Computed values

| Compound | Space group | Case | observed | Method | Remark | Result |
|---|---|---|---|---|---|---|
| Ni2Cu3 | C2/m | - | - | r2SCAN meta-GGA | - | average distance from the Ni site to its 12 nearest neighbors 2.491 Å |
| ZnCd$_3$Se$_2$Te$_2$ | R3m | - | - | optPBE-vdW | doubtful: the gap is so narrow that the bands may be crossed or inverted | calculated E$_g$ 0.13 eV |
| Al$_2$Zn$_4$Ag | C2/m | with the lattice vectors of MgZn$_4$Al$_2$ | - | r2SCAN meta-GGA | doubtful | electronic DOS in a window of about ±0.2 eV centered on the Fermi energy 0.343 states/eV per atom |
| SnHgAg$_2$S$_2$Se$_2$ | Fmm2 | +2.4% equibiaxial strain in (001), other strain components zero | - | HSE06 hybrid DFT | - | calculated minimum direct band gap 0.610 eV; E$_{strained}$ − E$_{unstrained}$ 9.429 meV per atom; direction-averaged in-plane stress σ$_{ip}$ (positive for tension) 2.282 GPa |
| AlGa2 | Fd-3m | - | - | r2SCAN meta-GGA | - | electronic DOS in a window of about ±0.2 eV centered on the Fermi energy 0.370 states/eV per atom |
| B19 TiAu | Pmma | - | - | DFT (PBEsol) | - | net spin moment 0.25 μB per atom |
| Fe2C | I4/mcm | - | Fe2C (ε): saturation moment per atom = 1.15 μB | HSE06 hybrid DFT | - | net spin moment 1.94 μB per atom |
| LiNiBa$_2$ | R3m | - | - | MVS | - | electronic DOS in a window of about ±0.2 eV centered on the Fermi energy 1.012 states/eV per atom; average Fermi velocity 2.618 10⁵ m/s |
| Ag$_4$S$_3$O$_3$ | P1 | - | - | HSE06 hybrid DFT | - | conduction-band effective mass 0.82 m₀ |
| InCu$_2$Pd | P4/mmm | - | - | DFT (PBEsol) | - | elastic stiffness constant C$_{13}$ 130.6 GPa; elastic stiffness constant C$_{33}$ 169.4 GPa; elastic stiffness constant C$_{44}$ 70.93 GPa; Drude plasma energy ħω_p averaged over directions 6.915 eV; free-carrier plasma energy in the ab plane 7.303 eV; ħω_p,c 6.065 eV |
| Heusler SnPd$_2$Sc | - | +2% uniaxial deformation along [001] | unstrained SnPd2Sc (BiF3 type, Fm-3m): band gap = 0 eV (a metal, no gap) | DFT (PBEsol) | - | calculated E$_g$ 0.00 eV |
| Cd$_8$S$_2$Te$_5$Se | P1 | - | - | DFT (PBEsol) | - | cell volume per atom 30.8 Å³ per atom |
| Ir$_2$YMgGe$_2$ | P$\bar{3}$m1 | - | - | BLYP | - | cell volume per atom 18.8 Å³ per atom |
| Ag$_3$SF | R3 | - | - | DFT (PBEsol) | - | conduction-band effective mass 0.30 m₀ |
| SrIn3 | R-3m | - | - | r2SCAN+D4 | doubtful: it includes the strain energy of another functional's geometry | ΔH$_f$ -0.38 eV atom⁻¹ |
| Cd4Mg2STe5 | P3m1 | - | - | DFT (PBEsol) | - | direction-averaged hole mass m$_h$ (harmonic mean) 0.239 m₀; VRH shear modulus G 13.75 GPa; VRH Young's modulus 37.12 GPa; elastic stiffness constant C$_{11}$ 63.19 GPa; elastic stiffness constant C$_{12}$ 31.71 GPa |
| RbHgAlF6 | P312 | - | - | HSE06 hybrid DFT | - | ΔH$_f$ -2.83 eV atom⁻¹ |
| ThNa$_2$As$_2$ | P$\bar{3}$m1 | - | - | TPSS | - | cell volume per atom 26.7 Å³ per atom |
| GaIn$_3$P$_2$Sb$_2$ | Cm | - | - | DFT (PBEsol) | - | ΔH$_f$ -0.13 eV atom⁻¹ |
| gallium arsenate | F$\bar{4}$3m | - | - | DFT (PBEsol) | - | static dielectric constant 5.7 |
| bromellite (beryllium oxide) | - | (10$\bar{1}$0) biaxial strain, ε = -1% | unstrained BeO (bromellite, P63mc): refractive index = 1.728 (single crystal, birefringent); unstrained BeO (wurtzite, P63mc): electronic permittivity = 3 | r2SCAN meta-GGA | - | frequency of the lowest Γ-point optical mode (negative values denote imaginary frequencies) 340.4 1/cm; mean electronic dielectric constant ε$_∞$ 2.945; zero-frequency electronic refractive index (directional average) 1.716 |
| Nb$_4$AsP$_3$ | Pmm2 | -4.5% equibiaxial strain in (001), other strain components zero | - | r2SCAN meta-GGA | - | mean NN distance 2.473 Å; shortest P–X distance (X in the first shell) 2.465 Å; distance from P to its farthest first-shell neighbor 2.476 Å |
| SnAg$_2$Se$_3$ | Imm2 | - | - | rev-vdW-DF2 | - | electronic DOS in a window of about ±0.2 eV centered on the Fermi energy 0.142 states/eV per atom; VRH shear modulus G 9.97 GPa; VRH Young's modulus 27.83 GPa; Voigt-Reuss-Hill Poisson ratio ν$_{VRH}$ 0.395; polycrystalline longitudinal sound velocity 3.236 km/s; polycrystalline shear wave velocity 1.348 km/s |
| Pb2Zn2S3Se | R-3m | - | - | PET-OMAD-S (machine-learned potential) | without LO-TO splitting | highest-frequency Γ mode without LO–TO splitting 264 1/cm |